r²SCAN+D3(BJ) predicts that C4H4N6S2 (C2/c) (remark: without LO-TO splitting) has a top zone-centre optical mode of 3259 cm^-1.
SevenNet-0 (machine-learned potential) gives Pd₃Si₄ (C2/m) a bulk modulus K of 136 GPa.